Simulation summary

## clean MgO(100) surface, surface Mg atom (bonded to 5 O, and to O of the adsorbate; level with the adsorbate-free surface's top heavy atom; one of 2 alike) beside intact adsorbed H2O2, coverage 0.71 per nm²
HSE06 ΔSCF on r²SCAN+rVV10 geometries results
core-level Mg 2p3/2 binding-energy shift (relative to the substrate's own line): 0.90 eV